Relaxed structures from a DFT study of these cases:
- a 2-atom Pd cluster on bare rutile TiO2(110)
- a single Pd adatom on bare rutile TiO2(110)
- a 3-atom Pd cluster on bare rutile TiO2(110)
- a 4-atom Pd cluster on bare rutile TiO2(110)
- a 5-atom Pd cluster on bare rutile TiO2(110)
- a 6-atom Pd cluster on bare rutile TiO2(110)

They can include metastable forms and reference structures, such as a clean host or a free molecule. Learned potentials proposed many of the starting structures, and made any amorphous part.

A slab (H12O78Pd5Ti36, net moment 2 μB), relaxed in r2SCAN+rVV10 with the first 54 atoms held:
131
Lattice="10.9719 0 0 3.3121 10.4601 0 0 0 28.6" pbc="T T F"
H 0.693 0.504 2
H 3.074 2.247 2
H 5.455 3.991 2
H 7.836 5.734 2
H 10.216 7.477 2
H 12.597 9.221 2
H 6.2 1.511 2.433
O 2.484 1.582 2.391
O 4.865 3.325 2.391
H 8.581 3.255 2.433
H 10.962 4.998 2.433
O 7.245 5.068 2.391
H 2.371 6.741 2.433
O 9.626 6.812 2.391
H 4.751 8.485 2.433
O 12.007 8.555 2.391
H 7.132 10.228 2.433
O 3.415 10.298 2.391
O 6.676 0.872 3.001
O 9.057 2.615 3.001
O 11.438 4.358 3.001
O 2.846 6.102 3.001
O 5.227 7.845 3.001
O 7.608 9.588 3.001
Ti 0 0 4.27
Ti 5.486 0 4.27
O 9.032 0.152 4.27
O 4.321 1.591 4.27
Ti 2.381 1.743 4.27
Ti 7.867 1.743 4.27
O 11.413 1.895 4.27
O 6.701 3.335 4.27
Ti 4.761 3.487 4.27
Ti 10.247 3.487 4.27
O 2.821 3.639 4.27
O 9.082 5.078 4.27
Ti 1.656 5.23 4.27
Ti 7.142 5.23 4.27
O 5.202 5.382 4.27
O 11.463 6.822 4.27
Ti 4.037 6.973 4.27
Ti 9.523 6.973 4.27
O 7.583 7.125 4.27
O 2.871 8.565 4.27
Ti 6.417 8.717 4.27
Ti 11.903 8.717 4.27
O 9.964 8.869 4.27
O 5.252 10.308 4.27
O 6.676 0.872 5.538
O 9.057 2.615 5.538
O 11.438 4.358 5.538
O 2.846 6.102 5.538
O 5.227 7.845 5.538
O 7.608 9.588 5.538
O 2.391 1.725 6.288
O 4.781 3.476 6.295
O 7.162 5.219 6.295
O 9.553 6.969 6.287
O 11.952 8.728 6.318
O 3.303 10.429 6.318
Ti 3.556 2.577 7.426
Ti 8.39 6.117 7.425
Ti 1.134 0.805 7.479
O 4.734 1.025 7.541
O 11.014 2.455 7.539
O 7.118 2.777 7.535
O 2.425 4.178 7.528
Ti 5.973 4.347 7.454
O 9.508 4.521 7.54
O 4.814 5.922 7.522
O 7.199 7.673 7.528
Ti 10.809 7.891 7.482
O 9.561 9.425 7.539
O 8.631 0.71 7.582
Ti 6.689 0.863 7.64
Ti 9.074 2.608 7.64
Ti 11.454 4.349 7.626
Ti 2.864 6.085 7.64
O 11.891 6.244 7.551
Ti 5.248 7.832 7.64
O 3.302 7.989 7.594
Ti 7.624 9.577 7.626
O 5.684 9.733 7.551
Ti 13.112 9.575 7.688
O 0.062 0.028 8.85
O 2.414 1.752 8.818
O 4.779 3.483 8.839
O 7.153 5.222 8.839
O 9.518 6.954 8.818
O 11.871 8.677 8.849
O 6.648 0.905 9.515
O 9.044 2.66 9.515
O 11.456 4.345 9.531
O 2.896 6.03 9.515
O 5.291 7.784 9.515
O 7.627 9.575 9.531
Ti 2.392 1.729 10.597
Ti 4.776 3.476 10.62
Ti 7.16 5.222 10.62
Ti 9.546 6.968 10.597
O 9.059 0.127 10.668
O 2.878 8.568 10.665
Ti 7.874 1.748 10.878
O 11.502 1.897 10.921
O 11.408 6.798 10.914
Ti 4.065 6.949 10.878
Ti 11.931 8.713 10.902
O 9.948 8.793 10.921
Ti 3.318 10.442 10.886
O 5.303 10.362 10.913
O 4.334 1.631 10.974
O 6.696 3.355 10.978
Ti 10.276 3.517 10.954
O 2.885 3.608 10.98
O 9.053 5.087 10.973
Ti 1.662 5.178 10.954
O 5.243 5.34 10.985
O 7.605 7.064 10.979
Ti 6.477 8.706 10.954
Ti 8.773 10.451 10.954
O 6.758 0.787 12.058
O 9.124 2.521 12.058
O 11.454 4.349 12.068
O 2.812 6.175 12.058
O 5.179 7.909 12.058
O 7.624 9.579 12.068
Pd 10.038 0.933 13.18
Pd 12.87 7.761 13.18
Pd 3.942 9.26 13.178
Pd 11.307 9.893 13.177
Pd 13.11 9.577 15.049

A slab (H12O78Pd5Ti36), relaxed in PBEsol with the first 54 atoms held:
131
Lattice="10.9719 0 0 3.3121 10.4601 0 0 0 28.6" pbc="T T F"
H 0.693 0.504 2
H 3.074 2.247 2
H 5.455 3.991 2
H 7.836 5.734 2
H 10.216 7.477 2
H 12.597 9.221 2
H 6.2 1.511 2.433
O 2.484 1.582 2.391
O 4.865 3.325 2.391
H 8.581 3.255 2.433
H 10.962 4.998 2.433
O 7.245 5.068 2.391
H 2.371 6.741 2.433
O 9.626 6.812 2.391
H 4.751 8.485 2.433
O 12.007 8.555 2.391
H 7.132 10.228 2.433
O 3.415 10.298 2.391
O 6.676 0.872 3.001
O 9.057 2.615 3.001
O 11.438 4.358 3.001
O 2.846 6.102 3.001
O 5.227 7.845 3.001
O 7.608 9.588 3.001
Ti 0 0 4.27
Ti 5.486 0 4.27
O 9.032 0.152 4.27
O 4.321 1.591 4.27
Ti 2.381 1.743 4.27
Ti 7.867 1.743 4.27
O 11.413 1.895 4.27
O 6.701 3.335 4.27
Ti 4.761 3.487 4.27
Ti 10.247 3.487 4.27
O 2.821 3.639 4.27
O 9.082 5.078 4.27
Ti 1.656 5.23 4.27
Ti 7.142 5.23 4.27
O 5.202 5.382 4.27
O 11.463 6.822 4.27
Ti 4.037 6.973 4.27
Ti 9.523 6.973 4.27
O 7.583 7.125 4.27
O 2.871 8.565 4.27
Ti 6.417 8.717 4.27
Ti 11.903 8.717 4.27
O 9.964 8.869 4.27
O 5.252 10.308 4.27
O 6.676 0.872 5.538
O 9.057 2.615 5.538
O 11.438 4.358 5.538
O 2.846 6.102 5.538
O 5.227 7.845 5.538
O 7.608 9.588 5.538
O 0.054 0.019 6.317
O 2.366 1.711 6.315
O 4.775 3.476 6.291
O 7.159 5.223 6.302
O 9.538 6.964 6.298
O 11.932 8.715 6.283
Ti 5.948 4.311 7.435
Ti 10.787 7.848 7.422
O 4.751 1.017 7.543
Ti 3.525 2.539 7.461
O 7.113 2.77 7.539
O 2.423 4.203 7.542
O 9.501 4.522 7.533
O 4.806 5.927 7.539
Ti 8.366 6.078 7.454
O 11.888 6.262 7.54
O 7.19 7.668 7.534
O 3.301 7.985 7.544
O 9.579 9.419 7.533
Ti 13.196 9.628 7.476
O 8.63 0.714 7.55
Ti 6.694 0.854 7.625
O 11.008 2.455 7.596
Ti 2.874 6.089 7.633
Ti 7.638 9.562 7.64
O 5.686 9.734 7.597
Ti 1.215 0.844 7.688
Ti 9.074 2.604 7.657
Ti 11.465 4.343 7.65
Ti 5.249 7.824 7.653
O 2.454 1.782 8.836
O 4.791 3.505 8.826
O 7.161 5.224 8.848
O 9.533 6.962 8.842
O 11.909 8.686 8.799
O 14.26 10.399 8.837
O 6.676 0.871 9.528
O 9.011 2.684 9.528
O 11.426 4.41 9.524
O 2.872 6.095 9.544
O 5.257 7.781 9.533
O 7.672 9.532 9.52
O 11.426 1.879 10.609
Ti 4.764 3.498 10.603
Ti 7.17 5.21 10.627
Ti 9.533 6.945 10.62
Ti 11.846 8.748 10.587
O 5.252 10.316 10.63
O 9.007 0.121 10.789
Ti 2.379 1.718 10.842
Ti 0.019 0 10.893
Ti 5.554 0.034 10.944
O 4.384 1.664 10.919
Ti 10.293 3.483 10.908
O 2.91 3.656 10.944
Ti 6.474 8.709 10.891
Ti 7.872 1.76 10.959
O 6.711 3.383 10.999
O 9.075 5.101 11.005
Ti 1.695 5.296 10.952
O 5.272 5.366 11.005
O 11.422 6.841 10.976
Ti 4.082 6.932 10.978
O 7.619 7.087 10.99
O 2.783 8.535 10.952
O 9.966 8.81 10.985
O 6.717 0.858 12.062
O 9.184 2.49 12.086
O 11.511 4.283 12.078
O 2.854 6.123 12.081
O 5.208 7.947 12.088
O 7.562 9.677 12.069
Pd 13.061 9.037 13.015
Pd 3.143 0.726 13.083
Pd 1.546 2.664 13.064
Pd 10.536 1.138 13.152
Pd 4.513 9.672 13.152

A slab (H12O78Pd5Ti36), relaxed in rev-vdW-DF2 with the first 54 atoms held:
131
Lattice="10.9719 0 0 3.3121 10.4601 0 0 0 28.6" pbc="T T F"
H 0.693 0.504 2
H 3.074 2.247 2
H 5.455 3.991 2
H 7.836 5.734 2
H 10.216 7.477 2
H 12.597 9.221 2
H 6.2 1.511 2.433
O 2.484 1.582 2.391
O 4.865 3.325 2.391
H 8.581 3.255 2.433
H 10.962 4.998 2.433
O 7.245 5.068 2.391
H 2.371 6.741 2.433
O 9.626 6.812 2.391
H 4.751 8.485 2.433
O 12.007 8.555 2.391
H 7.132 10.228 2.433
O 3.415 10.298 2.391
O 6.676 0.872 3.001
O 9.057 2.615 3.001
O 11.438 4.358 3.001
O 2.846 6.102 3.001
O 5.227 7.845 3.001
O 7.608 9.588 3.001
Ti 0 0 4.27
Ti 5.486 0 4.27
O 9.032 0.152 4.27
O 4.321 1.591 4.27
Ti 2.381 1.743 4.27
Ti 7.867 1.743 4.27
O 11.413 1.895 4.27
O 6.701 3.335 4.27
Ti 4.761 3.487 4.27
Ti 10.247 3.487 4.27
O 2.821 3.639 4.27
O 9.082 5.078 4.27
Ti 1.656 5.23 4.27
Ti 7.142 5.23 4.27
O 5.202 5.382 4.27
O 11.463 6.822 4.27
Ti 4.037 6.973 4.27
Ti 9.523 6.973 4.27
O 7.583 7.125 4.27
O 2.871 8.565 4.27
Ti 6.417 8.717 4.27
Ti 11.903 8.717 4.27
O 9.964 8.869 4.27
O 5.252 10.308 4.27
O 6.676 0.872 5.538
O 9.057 2.615 5.538
O 11.438 4.358 5.538
O 2.846 6.102 5.538
O 5.227 7.845 5.538
O 7.608 9.588 5.538
O 0.049 0.017 6.329
O 2.368 1.715 6.33
O 4.772 3.472 6.303
O 7.162 5.221 6.312
O 9.54 6.962 6.31
O 11.934 8.715 6.295
Ti 5.923 4.339 7.447
Ti 10.768 7.881 7.445
Ti 3.502 2.561 7.497
Ti 8.344 6.111 7.474
O 7.191 7.666 7.549
O 9.578 9.417 7.549
Ti 13.18 9.652 7.499
O 8.63 0.712 7.571
O 4.749 1.018 7.566
O 11.009 2.455 7.615
O 7.113 2.77 7.56
O 2.422 4.2 7.562
O 9.501 4.522 7.554
O 4.808 5.926 7.554
O 11.889 6.262 7.561
O 3.298 7.986 7.568
O 5.685 9.734 7.611
Ti 1.198 0.878 7.707
Ti 6.685 0.876 7.655
Ti 9.058 2.627 7.678
Ti 11.445 4.366 7.677
Ti 2.854 6.1 7.665
Ti 5.23 7.846 7.672
Ti 7.622 9.587 7.662
O 11.905 8.683 8.836
O 2.446 1.777 8.879
O 4.793 3.504 8.857
O 7.162 5.224 8.881
O 9.534 6.96 8.876
O 14.265 10.406 8.872
O 6.672 0.872 9.563
O 9.01 2.686 9.561
O 11.425 4.417 9.565
O 2.87 6.085 9.58
O 5.259 7.783 9.563
O 7.67 9.531 9.552
Ti 4.767 3.489 10.639
Ti 11.863 8.758 10.635
O 11.425 1.879 10.677
Ti 7.168 5.212 10.666
Ti 9.541 6.949 10.661
O 5.259 10.316 10.699
O 9.012 0.125 10.833
Ti 2.379 1.733 10.931
Ti 6.476 8.703 10.933
Ti 3.348 10.451 10.927
Ti 5.547 0.026 10.997
O 4.374 1.655 10.957
Ti 7.868 1.754 11.008
O 6.707 3.378 11.043
Ti 10.278 3.483 10.955
O 2.905 3.654 10.992
Ti 1.685 5.284 11.012
O 5.265 5.361 11.047
O 11.425 6.842 11.031
Ti 4.079 6.929 11.017
O 7.621 7.087 11.035
O 2.805 8.54 10.959
O 9.967 8.815 11.028
O 9.074 5.098 11.054
O 6.712 0.857 12.125
O 9.17 2.496 12.14
O 11.508 4.272 12.143
O 2.84 6.146 12.147
O 5.22 7.924 12.139
O 7.558 9.674 12.128
Pd 13.033 8.798 13.149
Pd 3.102 0.694 13.214
Pd 10.432 1.016 13.237
Pd 1.44 2.602 13.215
Pd 4.465 9.604 13.261

A slab (H12O78Pd5Ti36), relaxed in PBEsol with the first 54 atoms held:
131
Lattice="10.9719 0 0 3.3121 10.4601 0 0 0 28.6" pbc="T T F"
H 0.693 0.504 2
H 3.074 2.247 2
H 5.455 3.991 2
H 7.836 5.734 2
H 10.216 7.477 2
H 12.597 9.221 2
H 6.2 1.511 2.433
O 2.484 1.582 2.391
O 4.865 3.325 2.391
H 8.581 3.255 2.433
H 10.962 4.998 2.433
O 7.245 5.068 2.391
H 2.371 6.741 2.433
O 9.626 6.812 2.391
H 4.751 8.485 2.433
O 12.007 8.555 2.391
H 7.132 10.228 2.433
O 3.415 10.298 2.391
O 6.676 0.872 3.001
O 9.057 2.615 3.001
O 11.438 4.358 3.001
O 2.846 6.102 3.001
O 5.227 7.845 3.001
O 7.608 9.588 3.001
Ti 0 0 4.27
Ti 5.486 0 4.27
O 9.032 0.152 4.27
O 4.321 1.591 4.27
Ti 2.381 1.743 4.27
Ti 7.867 1.743 4.27
O 11.413 1.895 4.27
O 6.701 3.335 4.27
Ti 4.761 3.487 4.27
Ti 10.247 3.487 4.27
O 2.821 3.639 4.27
O 9.082 5.078 4.27
Ti 1.656 5.23 4.27
Ti 7.142 5.23 4.27
O 5.202 5.382 4.27
O 11.463 6.822 4.27
Ti 4.037 6.973 4.27
Ti 9.523 6.973 4.27
O 7.583 7.125 4.27
O 2.871 8.565 4.27
Ti 6.417 8.717 4.27
Ti 11.903 8.717 4.27
O 9.964 8.869 4.27
O 5.252 10.308 4.27
O 6.676 0.872 5.538
O 9.057 2.615 5.538
O 11.438 4.358 5.538
O 2.846 6.102 5.538
O 5.227 7.845 5.538
O 7.608 9.588 5.538
O 2.395 1.725 6.29
O 4.783 3.477 6.3
O 7.162 5.219 6.3
O 9.554 6.968 6.29
O 11.959 8.729 6.319
O 3.302 10.424 6.32
Ti 3.57 2.56 7.429
Ti 8.404 6.1 7.428
Ti 1.144 0.795 7.476
O 4.737 1.024 7.54
O 11.015 2.456 7.538
O 7.12 2.775 7.533
O 2.425 4.179 7.53
Ti 5.988 4.329 7.457
O 9.509 4.519 7.54
O 4.814 5.924 7.523
O 7.199 7.675 7.529
Ti 10.82 7.881 7.477
O 9.562 9.426 7.539
O 8.632 0.711 7.585
Ti 6.698 0.849 7.646
Ti 9.084 2.596 7.646
Ti 11.466 4.343 7.624
Ti 2.876 6.072 7.646
O 11.893 6.242 7.553
Ti 5.258 7.816 7.646
O 3.304 7.987 7.6
Ti 7.626 9.565 7.624
O 5.688 9.731 7.551
Ti 13.13 9.56 7.687
O 0.07 0.033 8.842
O 2.417 1.755 8.819
O 4.782 3.484 8.844
O 7.154 5.221 8.844
O 9.516 6.953 8.82
O 11.869 8.673 8.845
O 6.649 0.908 9.518
O 9.042 2.66 9.518
O 11.457 4.342 9.532
O 2.902 6.024 9.52
O 5.295 7.776 9.52
O 7.629 9.572 9.532
O 9.063 0.125 10.641
Ti 2.395 1.729 10.598
Ti 4.78 3.478 10.625
Ti 7.16 5.221 10.625
Ti 9.547 6.967 10.599
O 2.88 8.568 10.635
Ti 7.88 1.744 10.886
O 11.509 1.899 10.914
O 11.407 6.795 10.908
Ti 4.064 6.955 10.886
Ti 11.934 8.715 10.882
O 9.946 8.79 10.915
Ti 3.32 10.442 10.879
O 5.311 10.365 10.904
Ti 8.772 10.452 10.948
O 4.342 1.634 10.984
O 6.7 3.352 10.996
Ti 10.281 3.522 10.95
O 2.892 3.612 10.991
O 9.05 5.081 10.985
Ti 1.665 5.175 10.95
O 5.243 5.342 11.002
O 7.601 7.061 10.993
Ti 6.484 8.706 10.951
O 6.774 0.76 12.063
O 9.149 2.497 12.064
O 11.457 4.348 12.063
O 2.792 6.197 12.065
O 5.165 7.937 12.064
O 7.626 9.58 12.063
Pd 10.046 0.921 13.143
Pd 12.874 7.774 13.148
Pd 3.931 9.267 13.139
Pd 11.323 9.896 13.147
Pd 13.112 9.577 15.009

A slab (H12O78Pd5Ti36), relaxed in rev-vdW-DF2 with the first 54 atoms held:
131
Lattice="10.9719 0 0 3.3121 10.4601 0 0 0 28.6" pbc="T T F"
H 0.693 0.504 2
H 3.074 2.247 2
H 5.455 3.991 2
H 7.836 5.734 2
H 10.216 7.477 2
H 12.597 9.221 2
H 6.2 1.511 2.433
O 2.484 1.582 2.391
O 4.865 3.325 2.391
H 8.581 3.255 2.433
H 10.962 4.998 2.433
O 7.245 5.068 2.391
H 2.371 6.741 2.433
O 9.626 6.812 2.391
H 4.751 8.485 2.433
O 12.007 8.555 2.391
H 7.132 10.228 2.433
O 3.415 10.298 2.391
O 6.676 0.872 3.001
O 9.057 2.615 3.001
O 11.438 4.358 3.001
O 2.846 6.102 3.001
O 5.227 7.845 3.001
O 7.608 9.588 3.001
Ti 0 0 4.27
Ti 5.486 0 4.27
O 9.032 0.152 4.27
O 4.321 1.591 4.27
Ti 2.381 1.743 4.27
Ti 7.867 1.743 4.27
O 11.413 1.895 4.27
O 6.701 3.335 4.27
Ti 4.761 3.487 4.27
Ti 10.247 3.487 4.27
O 2.821 3.639 4.27
O 9.082 5.078 4.27
Ti 1.656 5.23 4.27
Ti 7.142 5.23 4.27
O 5.202 5.382 4.27
O 11.463 6.822 4.27
Ti 4.037 6.973 4.27
Ti 9.523 6.973 4.27
O 7.583 7.125 4.27
O 2.871 8.565 4.27
Ti 6.417 8.717 4.27
Ti 11.903 8.717 4.27
O 9.964 8.869 4.27
O 5.252 10.308 4.27
O 6.676 0.872 5.538
O 9.057 2.615 5.538
O 11.438 4.358 5.538
O 2.846 6.102 5.538
O 5.227 7.845 5.538
O 7.608 9.588 5.538
O 2.39 1.725 6.304
O 4.782 3.476 6.312
O 7.161 5.218 6.312
O 9.553 6.971 6.304
O 11.953 8.731 6.334
O 14.273 10.429 6.336
Ti 3.545 2.592 7.447
Ti 8.38 6.133 7.447
Ti 1.124 0.818 7.502
O 2.426 4.18 7.548
Ti 5.962 4.362 7.479
O 4.813 5.923 7.541
O 7.197 7.673 7.547
Ti 10.802 7.905 7.501
O 8.632 0.71 7.6
O 4.735 1.024 7.564
O 11.014 2.456 7.559
O 7.119 2.775 7.556
O 9.507 4.519 7.562
O 11.889 6.245 7.575
O 3.301 7.99 7.616
O 9.561 9.425 7.558
O 5.684 9.734 7.575
Ti 6.681 0.874 7.671
Ti 9.064 2.619 7.671
Ti 11.445 4.357 7.656
Ti 2.856 6.096 7.671
Ti 5.24 7.843 7.671
Ti 7.618 9.589 7.656
Ti 13.105 9.592 7.71
O 0.062 0.028 8.886
O 2.418 1.755 8.853
O 4.78 3.484 8.878
O 7.152 5.221 8.878
O 9.515 6.952 8.853
O 11.872 8.676 8.887
O 6.645 0.911 9.555
O 9.039 2.663 9.556
O 11.454 4.347 9.57
O 2.898 6.029 9.554
O 5.29 7.782 9.554
O 7.625 9.577 9.57
Ti 2.394 1.73 10.638
Ti 9.543 6.965 10.638
O 9.059 0.129 10.714
Ti 4.777 3.476 10.667
Ti 7.159 5.221 10.667
O 2.879 8.567 10.711
Ti 7.874 1.747 10.935
O 11.411 6.796 10.944
Ti 4.065 6.95 10.934
Ti 11.929 8.711 10.932
Ti 3.32 10.443 10.936
O 5.304 10.359 10.947
O 4.337 1.631 11.032
O 11.5 1.899 10.954
O 6.697 3.353 11.045
Ti 10.277 3.516 11.007
O 2.886 3.612 11.038
O 9.052 5.083 11.03
Ti 1.662 5.179 11.006
O 7.601 7.065 11.036
Ti 6.477 8.707 11.006
O 9.946 8.796 10.951
Ti 8.774 10.451 11.006
O 5.24 5.342 11.051
O 6.769 0.769 12.125
O 9.138 2.504 12.125
O 11.454 4.349 12.13
O 2.798 6.192 12.124
O 5.167 7.927 12.124
O 7.624 9.579 12.13
Pd 10.046 0.935 13.266
Pd 12.863 7.763 13.263
Pd 3.947 9.267 13.265
Pd 11.305 9.888 13.262
Pd 13.115 9.58 15.156

A slab (H12O78Pd6Ti36), relaxed in r2SCAN+rVV10 with the first 54 atoms held:
132
Lattice="10.9719 0 0 3.3121 10.4601 0 0 0 28.6" pbc="T T F"
H 0.693 0.504 2
H 3.074 2.247 2
H 5.455 3.991 2
H 7.836 5.734 2
H 10.216 7.477 2
H 12.597 9.221 2
H 6.2 1.511 2.433
O 2.484 1.582 2.391
O 4.865 3.325 2.391
H 8.581 3.255 2.433
H 10.962 4.998 2.433
O 7.245 5.068 2.391
H 2.371 6.741 2.433
O 9.626 6.812 2.391
H 4.751 8.485 2.433
O 12.007 8.555 2.391
H 7.132 10.228 2.433
O 3.415 10.298 2.391
O 6.676 0.872 3.001
O 9.057 2.615 3.001
O 11.438 4.358 3.001
O 2.846 6.102 3.001
O 5.227 7.845 3.001
O 7.608 9.588 3.001
Ti 0 0 4.27
Ti 5.486 0 4.27
O 9.032 0.152 4.27
O 4.321 1.591 4.27
Ti 2.381 1.743 4.27
Ti 7.867 1.743 4.27
O 11.413 1.895 4.27
O 6.701 3.335 4.27
Ti 4.761 3.487 4.27
Ti 10.247 3.487 4.27
O 2.821 3.639 4.27
O 9.082 5.078 4.27
Ti 1.656 5.23 4.27
Ti 7.142 5.23 4.27
O 5.202 5.382 4.27
O 11.463 6.822 4.27
Ti 4.037 6.973 4.27
Ti 9.523 6.973 4.27
O 7.583 7.125 4.27
O 2.871 8.565 4.27
Ti 6.417 8.717 4.27
Ti 11.903 8.717 4.27
O 9.964 8.869 4.27
O 5.252 10.308 4.27
O 6.676 0.872 5.538
O 9.057 2.615 5.538
O 11.438 4.358 5.538
O 2.846 6.102 5.538
O 5.227 7.845 5.538
O 7.608 9.588 5.538
O 0.042 0.014 6.308
O 2.373 1.729 6.309
O 4.765 3.473 6.285
O 7.147 5.226 6.294
O 9.534 6.972 6.292
O 11.923 8.72 6.287
Ti 8.347 6.062 7.434
Ti 10.765 7.862 7.417
O 8.627 0.714 7.546
O 4.758 1.02 7.543
Ti 3.512 2.568 7.492
O 7.117 2.768 7.532
Ti 5.912 4.299 7.459
O 9.49 4.52 7.517
O 4.799 5.932 7.539
O 11.882 6.272 7.523
O 7.191 7.676 7.545
O 3.301 7.996 7.532
O 9.573 9.422 7.536
Ti 13.193 9.64 7.49
Ti 6.675 0.866 7.618
O 11.009 2.463 7.593
Ti 9.067 2.592 7.627
O 2.415 4.205 7.569
Ti 11.447 4.352 7.635
Ti 2.851 6.114 7.623
Ti 5.25 7.816 7.623
Ti 7.622 9.574 7.624
O 5.682 9.725 7.576
Ti 1.212 0.846 7.667
O 2.457 1.713 8.815
O 4.812 3.503 8.823
O 7.171 5.223 8.829
O 9.535 6.964 8.837
O 11.9 8.698 8.822
O 14.252 10.416 8.838
O 6.687 0.864 9.537
O 9.007 2.662 9.519
O 11.369 4.455 9.507
O 2.838 6.172 9.522
O 5.241 7.792 9.527
O 7.671 9.573 9.523
O 11.422 1.899 10.617
O 2.785 3.645 10.571
Ti 7.16 5.214 10.608
Ti 9.527 6.952 10.609
Ti 11.91 8.727 10.597
Ti 4.686 3.577 10.669
O 5.246 10.316 10.657
Ti 2.373 1.738 10.832
Ti 0.01 0.031 10.943
O 8.997 0.092 10.916
O 4.369 1.695 10.935
Ti 7.797 1.737 10.934
Ti 10.207 3.457 10.883
Ti 12.581 5.236 10.907
O 5.277 5.412 10.937
Ti 4.004 6.975 10.913
Ti 6.396 8.689 10.905
Ti 8.819 10.383 10.918
O 6.702 3.396 10.983
O 9.068 5.112 10.995
O 11.433 6.846 10.988
O 7.619 7.101 10.96
O 2.792 8.546 10.982
O 9.978 8.818 10.987
O 6.656 0.88 12.088
O 9.112 2.539 12.071
O 11.488 4.267 12.053
O 2.909 5.981 12.075
O 5.173 7.927 12.072
O 7.544 9.646 12.067
Pd 10.466 1.224 13.138
Pd 5.04 2.087 13.131
Pd 1.572 2.695 13.118
Pd 3.624 4.214 13.076
Pd 2.964 0.62 13.154
Pd 4.23 9.597 13.161

A slab (H12O78Pd6Ti36), relaxed in r2SCAN+rVV10 with the first 54 atoms held:
132
Lattice="10.9719 0 0 3.3121 10.4601 0 0 0 28.6" pbc="T T F"
H 0.693 0.504 2
H 3.074 2.247 2
H 5.455 3.991 2
H 7.836 5.734 2
H 10.216 7.477 2
H 12.597 9.221 2
H 6.2 1.511 2.433
O 2.484 1.582 2.391
O 4.865 3.325 2.391
H 8.581 3.255 2.433
H 10.962 4.998 2.433
O 7.245 5.068 2.391
H 2.371 6.741 2.433
O 9.626 6.812 2.391
H 4.751 8.485 2.433
O 12.007 8.555 2.391
H 7.132 10.228 2.433
O 3.415 10.298 2.391
O 6.676 0.872 3.001
O 9.057 2.615 3.001
O 11.438 4.358 3.001
O 2.846 6.102 3.001
O 5.227 7.845 3.001
O 7.608 9.588 3.001
Ti 0 0 4.27
Ti 5.486 0 4.27
O 9.032 0.152 4.27
O 4.321 1.591 4.27
Ti 2.381 1.743 4.27
Ti 7.867 1.743 4.27
O 11.413 1.895 4.27
O 6.701 3.335 4.27
Ti 4.761 3.487 4.27
Ti 10.247 3.487 4.27
O 2.821 3.639 4.27
O 9.082 5.078 4.27
Ti 1.656 5.23 4.27
Ti 7.142 5.23 4.27
O 5.202 5.382 4.27
O 11.463 6.822 4.27
Ti 4.037 6.973 4.27
Ti 9.523 6.973 4.27
O 7.583 7.125 4.27
O 2.871 8.565 4.27
Ti 6.417 8.717 4.27
Ti 11.903 8.717 4.27
O 9.964 8.869 4.27
O 5.252 10.308 4.27
O 6.676 0.872 5.538
O 9.057 2.615 5.538
O 11.438 4.358 5.538
O 2.846 6.102 5.538
O 5.227 7.845 5.538
O 7.608 9.588 5.538
O 2.398 1.729 6.279
O 4.811 3.493 6.29
O 7.156 5.208 6.319
O 9.535 6.953 6.292
O 11.925 8.708 6.295
O 3.327 10.447 6.3
Ti 1.263 0.834 7.441
Ti 3.669 2.616 7.413
Ti 10.717 7.773 7.41
O 8.64 0.693 7.54
O 4.747 1.017 7.548
O 11.025 2.442 7.539
O 2.425 4.19 7.535
O 9.569 9.413 7.54
Ti 13.137 9.534 7.458
O 5.673 9.746 7.55
O 7.126 2.756 7.587
Ti 6.042 4.349 7.609
Ti 11.467 4.325 7.625
O 9.519 4.504 7.565
O 4.801 5.935 7.573
Ti 8.304 6.016 7.557
O 11.884 6.253 7.553
O 7.189 7.684 7.55
O 3.289 8.003 7.552
Ti 7.658 9.562 7.626
Ti 6.719 0.843 7.669
Ti 9.103 2.575 7.653
Ti 2.877 6.062 7.669
Ti 5.266 7.808 7.657
O 2.386 1.733 8.796
O 4.729 3.449 8.797
O 7.186 5.238 8.847
O 9.563 6.989 8.819
O 11.925 8.715 8.842
O 3.324 10.453 8.842
O 6.717 0.822 9.544
O 9.102 2.56 9.528
O 11.467 4.343 9.534
O 2.845 6.11 9.542
O 5.222 7.86 9.524
O 7.632 9.574 9.531
Ti 2.388 1.723 10.58
Ti 4.859 3.533 10.647
Ti 9.555 6.974 10.605
Ti 11.925 8.707 10.622
Ti 3.33 10.451 10.625
O 6.706 3.334 10.759
O 5.231 5.352 10.767
O 4.276 1.553 10.891
Ti 7.939 1.745 10.942
Ti 10.348 3.508 10.943
O 2.798 3.572 10.903
O 9.159 5.143 10.907
Ti 4.083 7.006 10.945
O 7.693 7.143 10.917
Ti 6.494 8.774 10.941
O 9.082 0.112 11.003
O 11.442 1.833 10.971
Ti 1.685 5.234 10.983
O 11.491 6.865 10.973
O 2.875 8.588 10.991
O 10.039 8.845 10.984
O 5.227 10.319 10.959
Ti 8.839 10.455 10.985
Ti 7.186 5.236 11.083
O 6.66 0.95 12.117
O 9.056 2.685 12.077
O 11.473 4.353 12.077
O 2.941 6.03 12.116
O 5.317 7.791 12.076
O 7.634 9.594 12.075
Pd 3.9 2.828 12.795
Pd 8.055 4.266 13.188
Pd 6.519 6.361 13.191
Pd 6.271 2.453 13.59
Pd 4.257 5.203 13.589
Pd 6.135 4.468 15.067
